With DFT (LDA), we obtain for the (11-20) face of CaFI (space group No. 194) (slab thickness = 8.3 Å) an electron affinity of 1.9 eV. With DFT (LDA), we obtain for the (11-20) face of InS2Tl-III (space group No. 194) (slab thickness = 3.8 Å) an electron affinity of 4.0 eV.